Computed values

Task: estimate the r2SCAN meta-GGA result for the (301) face of Ta$_{8}$Fe in I4/mmm, tetragonal.
Answer: E$_{surf}$ 2.58 J/m^2

Task: estimate the r2SCAN meta-GGA result for SrTa$_{4}$O$_{10}$ in P1, triclinic.
Answer: formation energy per atom -2.98 eV per atom

Q: What does r2SCAN meta-GGA give for the (10-11) face of La$_{2}$Mn$_{2}$Co$_{15}$ in R-3m, rhombohedral?
A: The E$_{surf}$ is 1.67 J/m^2.

Task: estimate the r2SCAN meta-GGA result for the (111) surface of Sc4Ni3Ga in Im-3m (no spin).
Answer: E$_{surf}$ 1.57 J/m^2